Crystal  Space group  System  Theory  N(E) within ~0.2 eV of E_F [states/eV per atom]
ZrN  P63/mmc  -3% uniaxial strain along [1-100], other dimensions held  PBEsol  0.278